First-principles data

| crystal | space group | method | result |
|---|---|---|---|
| Zn$_2$VO$_4$(OH) | Pnma | r2SCAN shifted to the HSE06 gap | long-wavelength refractive index 2.00; high-frequency dielectric constant 3.99; real part of the complex refractive index at 589 nm 2.05; Δn (long-wavelength limit) 0.020; birefringence (λ = 589 nm) 0.019; V$_d$ 27 |
| FrK$_2$CrO$_4$ | I-42m | r2SCAN+U shifted to the HSE06 gap | long-wavelength refractive index 1.74; high-frequency dielectric constant 3.04; real part of the complex refractive index at 589 nm 1.78; Δn (long-wavelength limit) 0.012; birefringence (λ = 589 nm) 0.013; direct absorption edge (α = 1 μm⁻¹) 2.53 eV |
| ordered AuAlSe$_{1.5}$S$_{0.5}$ | C2 | r2SCAN shifted to the HSE06 gap | long-wavelength refractive index 2.59; high-frequency dielectric constant 6.70; real part of the complex refractive index at 589 nm 2.77; Δn (long-wavelength limit) 0.085; birefringence (λ = 589 nm) 0.075; V$_d$ 11 |
| Ho$_4$Si$_2$O$_7$S$_3$ | I4$_1$/amd | r2SCAN shifted to the HSE06 gap | long-wavelength refractive index 2.16; high-frequency dielectric constant 4.67; real part of the complex refractive index at 589 nm 2.23; Δn (long-wavelength limit) 0.005; birefringence (λ = 589 nm) 0.008; V$_d$ 23 |
| C$_{16}$H$_{22}$Cl$_6$F$_2$N$_2$Sn | P-1 | r2SCAN+rVV10 shifted to the HSE06 gap | long-wavelength refractive index 1.73; high-frequency dielectric constant 2.98; real part of the complex refractive index at 589 nm 1.76; Δn (long-wavelength limit) 0.165; birefringence (λ = 589 nm) 0.185; V$_d$ 29 |
| BaUBr$_6$ | Cc | r2SCAN+rVV10 shifted to the HSE06 gap | long-wavelength refractive index 1.79; high-frequency dielectric constant 3.20; real part of the complex refractive index at 589 nm 1.82; Δn (long-wavelength limit) 0.039; birefringence (λ = 589 nm) 0.045; V$_d$ 31 |
| CsAu(NH$_3$) | C2/c | r2SCAN shifted to the HSE06 gap | long-wavelength refractive index 2.42; high-frequency dielectric constant 5.85; real part of the complex refractive index at 589 nm 2.90; Δn (long-wavelength limit) 0.143; birefringence (λ = 589 nm) 0.384; direct absorption edge (α = 1 μm⁻¹) 1.51 eV |
| C$_{15}$H$_{14}$N$_4$O$_4$ | P-1 | r2SCAN+rVV10 shifted to the HSE06 gap | long-wavelength refractive index 1.92; high-frequency dielectric constant 3.68; real part of the complex refractive index at 589 nm 2.09; Δn (long-wavelength limit) 0.575; birefringence (λ = 589 nm) 0.822; direct absorption edge (α = 1 μm⁻¹) 2.61 eV |
| Cs$_3$Tm$_3$NpS$_8$ | R-3m | r2SCAN+rVV10 shifted to the HSE06 gap | long-wavelength refractive index 2.10; high-frequency dielectric constant 4.41; real part of the complex refractive index at 589 nm 2.18; Δn (long-wavelength limit) 0.102; birefringence (λ = 589 nm) 0.130; V$_d$ 18 |
| Mn$_2$Sb$_3$O$_6$Cl | P2/c | r2SCAN+U+rVV10 shifted to the HSE06 gap | long-wavelength refractive index 2.07; high-frequency dielectric constant 4.29; real part of the complex refractive index at 589 nm 2.14; Δn (long-wavelength limit) 0.040; birefringence (λ = 589 nm) 0.046; V$_d$ 20 |
| Ag$_3$SeF | P2$_1$/c | r2SCAN shifted to the HSE06 gap | long-wavelength refractive index 3.10; high-frequency dielectric constant 9.60; real part of the complex refractive index at 589 nm 3.28; Δn (long-wavelength limit) 0.798; birefringence (λ = 589 nm) 1.109; direct absorption edge (α = 1 μm⁻¹) 0.72 eV |
| Y2HfO5 | Pnma | r2SCAN shifted to the HSE06 gap | long-wavelength refractive index 1.93; high-frequency dielectric constant 3.71; real part of the complex refractive index at 589 nm 1.96; Δn (long-wavelength limit) 0.004; birefringence (λ = 589 nm) 0.006; V$_d$ 45 |